Calculated properties

Calculations on Gd3Co2Zn (P4/mmm) with PBEsol (remark: doubtful) yield a lowest optical phonon frequency at Γ (imaginary shown as negative) of 43.64 1/cm.
With PET-OMat-S (machine-learned potential), we obtain for tetragonal Ni3Ag3Sn2 (P4mm) (remark: doubtful: it relaxed to a cell whose proportions differ from the given one's by over 8%) a lowest optical phonon frequency at Γ (imaginary shown as negative) of 56.09 1/cm.